Simulation summary

With PBEsol on HSE06 geometries, we obtain for a vanadium-for-Si substitution next to a Sc-for-Si substitution in 4H-silicon carbide (4H polytype, charge -1, spin 1/2, on the quasi-cubic site of Si and the quasi-cubic site of Si, about C1 symmetry, nucleus: V with 4 C at 1.88 to 2.00 Å, part of the defect and with the most spin) (remark: transition-metal guests' couplings missed their lab check; the orbital term is left out, and may be large) an A_iso(⁵¹V) of -59.4 MHz and a ⁵¹V anisotropic hyperfine coupling constant b (A∥ = A_iso + 2b) of -78.7 MHz.